Crystal; Symmetry; System; Method; Remark; Result
beta-Sr2SiO4; -; -; DFT-HSE06; -; "calculated widest gap near the Fermi level 6.358 eV; calculated gap between filled and empty levels 6.358 eV"
hexagonal WSi2; -; point defect Mo_Si, substitution level 1/18; DFT-PBEsol; -; substitution energy 2.5 eV
Al2VO5; Cmcm, #63; -; DFT-r2SCAN; -; "lattice constant a 3.543 Å; lattice constant b 9.327 Å; lattice constant c 9.712 Å; density 3.827 g/cm³; mean distance to the nearest neighbour 1.827 Å; shortest distance between two atoms 1.802 Å"
Ag4Zn3(100) surface; I4/mmm, #139; 4.6 Å slab; HISS; doubtful: it includes the strain energy of another functional's geometry; surface energy 1.0 J/m2
WSSe; Pnma; sheet, 2 layers; rVV10; -; hole mass (harmonic mean over directions) 1.082 m_e
Mn2ZnGa(110) surface; Fm-3m, #225; 4.1 Å slab; r2SCAN+rVV10; -; magnetic moment 2.0 μB/atom
CaRu2GeAs; I4mm; -; r2SCAN+rVV10; -; density of states within about 0.2 eV of the Fermi level 0.516 states/eV per atom
SnPtS3Se; Cm, #8; nanosheet, 1 layer thick; HSE06+D3(BJ); doubtful; ionization potential 6.7 eV
MnAsSe4; C2/m, #12; nanosheet, 2 ML; r2SCAN+rVV10; -; magnetic moment 0.4 μB/atom
ordered PbS0.5Te0.5; -; nanosheet; DFT-r2SCAN; -; "lattice constant a 4.419 Å; lattice constant b 4.649 Å; mean distance to the nearest neighbour 2.800 Å; height between the outermost atoms 2.966 Å; mean distance from Te to its 5 nearest neighbours 3.170 Å"
La5Zn2Sn; I4/mcm, #140; point defect V_La^0 (14-fold site), 32-atom supercell, elemental reference states; DFT-PBEsol; -; formation energy 1.6 eV
V4W5; I4/mmm, #139; point defect Ti_V, 8.33% Ti doping; DFT-PBEsol; doubtful; density of states within about 0.4 eV of the Fermi level 0.849 states/eV per atom
MgPt2; I41/amd, #141; point defect Pb_Mg, substitution level 1/8; MACE-MPA-0 (machine-learned potential); -; substitution energy 1.9 eV
NbV4W5(110) surface; P4/mmm, #123; 8.7 Å slab; vdW-DF2; -; work function 4.9 eV
LaIrZn; -; thin (11-20)-oriented layer, about 11 Å thick, with platinum in place of the outermost iridium; HSE03; doubtful: this k-mesh is coarse for a metal; work function 3.3 eV
tungstenite (WS2); P63/mmc, #194; nanosheet, 4 ML; PET-OMAD-S+D3(BJ) (machine-learned potential); -; cleavage energy 1.0 J/m2